Computed values

When monoclinic Mo₃W₅ (P2) (under 16 GPa pressure) is calculated with AM05, the cell volume per atom is 14.9 A^3/atom.